First-principles data

- Sc5TiZn4 in P4/mmm, #123: DFT-r2SCAN orbital-resolved DOS at E_F for Sc 3d (eV⁻¹ per Sc atom) 0.98, orbital-resolved DOS at E_F for Ti 3d (eV⁻¹ per Ti atom) 0.58, orbital-resolved DOS at E_F for Zn 3d (eV⁻¹ per Zn atom) 0.018
- C5H6AgN3O3 in P1, #1: r²SCAN + SOC hole-band spin splitting 10 meV, linear-in-k valence-band spin-splitting parameter 0.07 eV Å, CB spin splitting 0.00 meV